crystal & symmetry & system & functional & remark & result \\
\hline
HfTaNb2Si8 & Imm2 & - & PBE & - & DOS near E$_F$ (about ±0.4 eV) 0.411 states/eV per atom \\
AuAg$_9$In$_2$ & P4/mmm & under biaxial strain of -1.2% in the (100) plane & PBEsol & doubtful & DOS near E$_F$ (about ±0.4 eV) 0.260 states/eV per atom; strain-induced change in total energy 2.445 meV atom⁻¹ \\
Ti$_4$PtNi$_3$Si$_4$ & Pm & - & r2SCAN & doubtful: the average over energy may be far from the value at the Fermi level itself, and can even change the other way & DOS near E$_F$ (about ±0.4 eV) 0.455 states/eV per atom \\
I & Fmmm & at 2 GPa & PBE+D3(BJ) & - & DOS near E$_F$ (about ±0.4 eV) 0.517 states/eV per atom \\
Ta$_3$Nb$_4$C$_7$ & C2/m & - & PBE & - & DOS near E$_F$ (about ±0.4 eV) 0.339 states/eV per atom \\
FeNiB$_2$ & I4$_1$md & - & LDA & - & DOS near E$_F$ (about ±0.4 eV) 0.523 states/eV per atom; spin polarisation of the electronic states near the Fermi level -40.47 %; largest local spin magnetic moment μ$_{spin}$ 0.797 μB \\
ordered CuS$_{0.5}$Se$_{0.5}$ & P3m1 & - & PBEsol & - & DOS near E$_F$ (about ±0.4 eV) 0.337 states/eV per atom \\
LaYN$_2$ & P4/mmm & - & PBE & - & DOS near E$_F$ (about ±0.4 eV) 0.112 states/eV per atom; E − E(C2/m ordering) 35.99 meV atom⁻¹ \\
La$_5$Pb$_3$ & P6$_3$/mcm & - & r2SCAN & - & DOS near E$_F$ (about ±0.4 eV) 0.871 states/eV per atom \\
CoNi$_3$Si$_8$ & P4/mmm & under biaxial strain of +2% in the (001) plane & PBE & - & DOS near E$_F$ (about ±0.4 eV) 0.227 states/eV per atom; strain-induced change in total energy 6.090 meV atom⁻¹; ⟨σ$_∥$⟩ (tension positive) 3.805 GPa \\
MoTiN$_2$ & C2 & - & PBE & - & DOS near E$_F$ (about ±0.4 eV) 0.478 states/eV per atom \\
InB$_7$P$_5$As$_3$ & Cm & - & PBE & - & DOS near E$_F$ (about ±0.4 eV) 0.057 states/eV per atom \\
Ti$_2$Ta & P3m1 & - & LDA & - & DOS near E$_F$ (about ±0.4 eV) 1.593 states/eV per atom \\
FePt$_2$Ni$_9$ & P4/mmm & (110) biaxial strain, ε$_∥$ = +3%, ε$_⊥$ = 0 & PBE & - & DOS near E$_F$ (about ±0.4 eV) 1.268 states/eV per atom; spin polarisation of the electronic states near the Fermi level -58.85 %; largest local spin magnetic moment μ$_{spin}$ 2.890 μB \\
Hf2TaGeO8 & Pmm2 & - & WC & - & DOS near E$_F$ (about ±0.4 eV) 0.172 states/eV per atom \\
Ti$_2$NbCo$_8$Cu & Pmm2 & under biaxial strain of -2% in the (001) plane & MS2 & - & DOS near E$_F$ (about ±0.4 eV) 1.223 states/eV per atom \\
CaCuO$_2$ & P4/mmm & - & PBEsol & - & DOS near E$_F$ (about ±0.4 eV) 0.184 states/eV per atom \\
LaMnSi & P4/nmm & no spin & r2SCAN & - & DOS near E$_F$ (about ±0.4 eV) 1.210 states/eV per atom \\
TiRu$_2$IrO$_8$ & P2/m & - & r²SCAN+rVV10 & - & DOS near E$_F$ (about ±0.4 eV) 0.535 states/eV per atom \\
Ta$_2$NbCo$_9$ & P$\bar{3}$m1 & under biaxial strain of +1% in the (10$\bar{1}$0) plane & PBE & - & DOS near E$_F$ (about ±0.4 eV) 1.117 states/eV per atom; strain-induced change in total energy 3.361 meV atom⁻¹; ⟨σ$_∥$⟩ (tension positive) 4.620 GPa \\
WMo5N6 & P-3m1 & - & PBE & - & DOS near E$_F$ (about ±0.4 eV) 0.482 states/eV per atom \\
Ta$_2$NbN$_3$ & P3 & ε_[11$\bar{2}$0] = -0.8%, uniaxial & PBEsol & doubtful: the average over energy may be far from the value at the Fermi level itself, and can even change the other way & DOS near E$_F$ (about ±0.4 eV) 0.122 states/eV per atom \\
MnP-type palladium monogermanide & - & - & PBE & - & DOS near E$_F$ (about ±0.4 eV) 0.297 states/eV per atom \\
ordered Sn$_{0.5}$Si$_{0.5}$Ge$_4$C & Cm & under biaxial strain of -0.8% in the (010) plane & PBEsol & - & DOS near E$_F$ (about ±0.4 eV) 0.103 states/eV per atom; strain-induced change in total energy 1.544 meV atom⁻¹; ⟨σ$_∥$⟩ (tension positive) -1.545 GPa \\
Ti$_3$C$_2$Si MAX phase & - & - & LDA & - & DOS near E$_F$ (about ±0.4 eV) 0.301 states/eV per atom \\
MnFe$_2$CoNi$_8$ & C2/m & ε = +2% along [100], all other strain components zero & PBE & - & DOS near E$_F$ (about ±0.4 eV) 0.881 states/eV per atom; spin polarisation of the electronic states near the Fermi level -41.32 %; largest local spin magnetic moment μ$_{spin}$ 3.245 μB; strain-induced change in total energy 4.436 meV atom⁻¹; longitudinal stress in uniaxial tension (+) or compression (−) 6.133 GPa \\
ZrNb$_2$N$_3$ & C2/m & - & PBEsol & - & DOS near E$_F$ (about ±0.4 eV) 0.413 states/eV per atom \\
ZrMoSi4 & P2 & -0.8% biaxial strain in the (010) plane & r2SCAN & - & DOS near E$_F$ (about ±0.4 eV) 0.268 states/eV per atom; strain-induced change in total energy 2.290 meV atom⁻¹; ⟨σ$_∥$⟩ (tension positive) -3.096 GPa \\
Si2CGe & P3m1 & - & GFN1-xTB (tight binding) & - & DOS near E$_F$ (about ±0.4 eV) 0.107 states/eV per atom \\
ZrTaC$_2$ & P3m1 & - & PBEsol & - & DOS near E$_F$ (about ±0.4 eV) 0.267 states/eV per atom; E − E(P$\bar{3}$m1 ordering) -25.54 meV atom⁻¹ \\
FePt2Cu & Pmmm & -1% uniaxial strain along [010] & PBEsol & - & DOS near E$_F$ (about ±0.4 eV) 0.736 states/eV per atom; largest local spin magnetic moment μ$_{spin}$ 3.069 μB; strain-induced change in total energy 0.707 meV atom⁻¹; longitudinal stress in uniaxial tension (+) or compression (−) -1.616 GPa \\
Ruddlesden–Popper Sr$_3$Ir$_2$O$_7$ & Ccce & ε_[100] = +2%, uniaxial & r2SCAN & doubtful & DOS near E$_F$ (about ±0.4 eV) 0.514 states/eV per atom \\